Calculated properties

We ran ωB97M-V//ωB97X-D3(BJ) on GaCl2(AsH3) → GaCl2 + AsH3 (gas phase) (remark: not checked against measurements) and found that its bond dissociation energy at 0 K is 0.32 eV.
When NiI(NH2) → NiI + NH2 (gas phase) is calculated with r2SCAN-D4//ωB97X-D3(BJ) (remark: not checked against measurements), the bond dissociation energy at 0 K is 3.22 eV.
We ran PBE0-D3(BJ)//ωB97X-D3(BJ) on the gas-phase dissociation styrene → Ph + C2H3 (remark: not checked against measurements) and found that its bond dissociation energy at 0 K is 4.85 eV.
When the gas-phase dissociation W(O)Me2 → WMe2 + O is calculated with r2SCAN-D4//ωB97X-D3(BJ) (remark: not checked against measurements; a ground state's spin is unsure), the bond dissociation energy at 0 K is 7.73 eV.
We ran B2GP-PLYP-D3(BJ)//ωB97X-D3(BJ) on the dissociation of TeCl4 into TeCl3 and Cl in the gas phase (remark: not checked against measurements) and found that its bond dissociation energy at 0 K is 2.43 eV.
We ran B2GP-PLYP-D3(BJ)//ωB97X-D3(BJ) on the gas-phase dissociation BBr3(NCMe) → BBr2(NCMe) + Br (NCMe: acetonitrile) (remark: not checked against measurements) and found that its bond dissociation energy at 0 K is 2.96 eV.
When the Zn + Br dissociation channel of the isolated ZnBr molecule is calculated with PBE0-D3(BJ)//ωB97X-D3(BJ) (remark: not checked against measurements), the bond dissociation energy at 0 K is 1.75 eV.
When the gas-phase dissociation GaCl(NMe2)2 → Ga(NMe2)2 + Cl is calculated with B2GP-PLYP-D3(BJ)//ωB97X-D3(BJ) (remark: not checked against measurements), the bond dissociation energy at 0 K is 4.54 eV.
We ran CCSD(T)//ωB97X-D3(BJ) on the dissociation of ZrCl(NH2) into Zr(NH2) and Cl in the gas phase (remark: not checked against measurements; a ground state's spin is unsure) and found that its bond dissociation energy at 0 K is 5.03 eV.
When the dissociation of HONO into NO2 and H in the gas phase (parent molecule: nitrous acid) is calculated with CCSD(T)//ωB97X-D3(BJ) (remark: not checked against measurements), the bond dissociation energy at 0 K is 3.34 eV.
When the dissociation of MoH2 into MoH and H in the gas phase is calculated with B2GP-PLYP-D3(BJ)//ωB97X-D3(BJ) (remark: not checked against measurements), the bond dissociation energy at 0 K is 2.35 eV.
When the gas-phase dissociation SiH3CH2SiH2Me → SiH3CHSiH2CH3 + H (parent molecule: 1,3-disilabutane) is calculated with PBE0-D3(BJ)//ωB97X-D3(BJ) (remark: not checked against measurements), the bond dissociation energy at 0 K is 4.06 eV.